the gas-phase ion-pair formation e⁻ + 1,4-C6H4(NH2)2 → C6H7N2⁺ (SMILES [NH]c1ccc(N)cc1) + H⁻ + e⁻, parent molecule: 1,4-diaminobenzene by CCSD(T)//ωB97X-D3(BJ) (remark: not checked against measurements) → thermochemical threshold energy at 0 K 9.51 eV
a 5-layer stack of WSe2 in AbA CaC BcB CaC AbA stacking, sites lettered from the bottom, anions in capitals by LDA (remark: not checked against measurements; the LDA lacks long-range dispersion) → interlayer binding energy (per interface) 12.44 meV/Å²